crystal & case & method & remark & infrared intensity (per cell, summed over both in-plane directions) [km/mol] \\
\hline
α-cristobalite SiO$_2$(101) with a single-silanol density of 4.9 nm⁻² & band of the Si-O stretch of OH bonded to Hf and Si (one mode per cell) at the reacting site after the step O-SiMe3* + HfCl4 → O-HfCl3* + SiMe3Cl (earlier: SiMe3(NMe2) binds at O-H and loses NMe2 as HNMe2), 1.6 nm² per periodic cell & DFT-PBEsol & not checked against measurements; the product may have lower forms; less sure, as it couples to atoms that were held; rough, from few k-points & 440 \\